[r²SCAN+SOC] CuMo4NbPt2 in P-4m2, neutral missing niobium atom (VNb), 32-atom supercell: density of states within about 0.4 eV of the Fermi level = 0.839 states/eV per atom
[DFT-r2SCAN] Ag2FeO8Ru in I-4: density of states within about 0.4 eV of the Fermi level = 0.237 states/eV per atom, spin polarisation near the Fermi level = 23.77 %, largest spin moment on one atom = 1.270 μB
[DFT-r2SCAN] CGeHfZr in P-6m2: density of states within about 0.4 eV of the Fermi level = 0.355 states/eV per atom
[HSEsol] Al2Mo5Ti in P-4m2, cadmium at the aluminum position (CdAl), 1 in every 8 substituted: density of states within about 0.4 eV of the Fermi level = 0.460 states/eV per atom
[DFT-HSE06] GeIrTi in P-62c, zirconium at the titanium position (ZrTi), 1 in every 12 substituted: density of states within about 0.4 eV of the Fermi level = 0.236 states/eV per atom
[GAM] BiPt2Se3 in R-3m, neutral missing bismuth atom (VBi), 48-atom supercell: density of states within about 0.4 eV of the Fermi level = 0.426 states/eV per atom
[DFT-r2SCAN] CoHfIrSc in F-43m, neutral cobalt-on-scandium antisite (CoSc), 32-atom supercell: density of states within about 0.4 eV of the Fermi level = 0.339 states/eV per atom, spin polarisation near the Fermi level = 57.47 %, net spin moment of the cell = 10.24 μB, largest spin moment on one atom = 2.216 μB
[DFT-PBEsol] Ti3W in Cmcm, neutral missing titanium atom (VTi) (14-fold site), 32-atom supercell: density of states within about 0.4 eV of the Fermi level = 1.513 states/eV per atom
[MS1] A15 CoV3: density of states within about 0.4 eV of the Fermi level = 0.931 states/eV per atom
[DFT (LDA)] HfS2Se2Ti in P2/m, antimony at the titanium position (SbTi), 1 in every 4 substituted: density of states within about 0.4 eV of the Fermi level = 0.266 states/eV per atom
[HISS] F6K2NaZn in I4/m, strontium at the potassium position (SrK), 1 in every 6 substituted: density of states within about 0.4 eV of the Fermi level = 0.318 states/eV per atom
[HISS] C2SiZr4 in P21/m, neutral missing zirconium atom (VZr) (4-fold site), 28-atom supercell: density of states within about 0.4 eV of the Fermi level = 0.377 states/eV per atom
[HISS] InPd5 in R32, neutral missing palladium atom (VPd) (next to 3 In and 9 Pd), 24-atom supercell: density of states within about 0.4 eV of the Fermi level = 0.435 states/eV per atom
[DFT-PBEsol] A15 Mo3Pt, palladium at the molybdenum position (PdMo), with 4.17% palladium (remark: doubtful): density of states within about 0.4 eV of the Fermi level = 0.934 states/eV per atom
[r²SCAN+SOC] AlCTi2 MAX phase in P63/mmc, platinum at the aluminum position (PtAl), 1 in every 8 substituted: density of states within about 0.4 eV of the Fermi level = 0.470 states/eV per atom
[rVV10] Hf2S2SeTe in P1 (remark: doubtful: it relaxed to a cell whose proportions differ from the given one's by over 8%): density of states within about 0.4 eV of the Fermi level = 0.186 states/eV per atom
[DFT-PBEsol] AgCu3P4Sr2 in P-4m2: density of states within about 0.4 eV of the Fermi level = 0.335 states/eV per atom
[DFT-PBEsol] Bi2CaIn2Sn in Pmc21: density of states within about 0.4 eV of the Fermi level = 0.441 states/eV per atom
[DFT-HSE06] Ag7Ni in Fm-3m, copper at the silver position (CuAg) (next to 12 Ag), 1 in every 28 substituted (remark: doubtful): density of states within about 0.4 eV of the Fermi level = 0.247 states/eV per atom
[DFT-HSE06] AgCu2GaS4 in Pmn21: density of states within about 0.4 eV of the Fermi level = 0.478 states/eV per atom
[HSE03] CaMg8Al4 in C2/m: density of states within about 0.4 eV of the Fermi level = 0.358 states/eV per atom
[mBEEF] Al2CuTi in Cm, tungsten at the titanium position (WTi), 1 in every 9 substituted: density of states within about 0.4 eV of the Fermi level = 0.600 states/eV per atom
[DFT-PBEsol] C5NTi3V3 in P4/mmm, oxygen at the carbon position (O(C)) (site 3 of 3), 1 in every 20 substituted: density of states within about 0.4 eV of the Fermi level = 0.457 states/eV per atom, spin polarisation near the Fermi level = 0.35 %, net spin moment of the cell = 0.147 μB, largest spin moment on one atom = 0.041 μB
[DFT-HSE06] ordered Ta0.6Nb0.4C in Immm, neutral missing tantalum atom (VTa) (site 1 of 2), 50-atom supercell: density of states within about 0.4 eV of the Fermi level = 0.244 states/eV per atom
[vdW-DF3-opt2] CuRh3 in I4/mmm: density of states within about 0.4 eV of the Fermi level = 1.488 states/eV per atom
[DFT-PBEsol] Ca2Pt3PdAl4 in P-4m2, neutral Pd vacancy, 40-atom cell: density of states within about 0.4 eV of the Fermi level = 0.465 states/eV per atom
[DFT-HSE06] Os2Si2Y in I4/mmm, neutral osmium self-interstitial (Os(i)), 25-atom supercell: density of states within about 0.4 eV of the Fermi level = 0.384 states/eV per atom
[vdW-DF-cx] YPd5Ga in P4/mmm, neutral Ga interstitial, 28-atom cell: density of states within about 0.4 eV of the Fermi level = 0.239 states/eV per atom
[DFT-r2SCAN] CuGe4Zr2 in Cmcm: density of states within about 0.4 eV of the Fermi level = 0.282 states/eV per atom
[DFT-HSE06] Ge2IrNiSi2 in R-3m, neutral missing iridium atom (VIr), 24-atom supercell: density of states within about 0.4 eV of the Fermi level = 0.258 states/eV per atom
[r²SCAN+D3(BJ)+SOC] RhPtCuAl in F-43m: density of states within about 0.4 eV of the Fermi level = 0.395 states/eV per atom
[GAM] C3N2Ti8 in C2/m: density of states within about 0.4 eV of the Fermi level = 0.483 states/eV per atom